Calculated properties

PBEsol run on Si: silicon with 2 Al and 1 P added, and 4 Si removed, in charge state −2, structure df11d9 finished: ΔE vs. initial structure = -0.13 eV